DFT results

Within LAK ΔSCF on r2SCAN geometries, the metal atom (of those within 4 Å) whose 1s level changes most at an O vacancy (charge +2) in amorphous InGaZnO4 with a low mass density of 4.75 g cm⁻³ (remark: not checked against measurements; a learned potential made the glass; without the cell's charged background, about 0.2 eV higher per unit of positive charge; some sites aren't minima in HSE06; some sites include a lasting rearrangement of the glass) is found to have a core-level In 3d binding-energy shift (relative to its element's mean in the defect-free film, mean over 12 sites where that is In) of 0.65 eV, a core-level In 3d binding-energy shift (relative to its element's mean in the defect-free film, lowest of 12 sites where that is In) of 0.02 eV, a core-level In 3d binding-energy shift (relative to its element's mean in the defect-free film, highest of 12 sites where that is In) of 1.13 eV, a core-level In 3d binding-energy shift (relative to its element's mean in the defect-free film, mean over the 9 sites where it's bonded to 4 O) of 0.63 eV and a core-level In 3d binding-energy shift (relative to its element's mean in the defect-free film, mean over the 3 sites where it's bonded to 5 O) of 0.71 eV.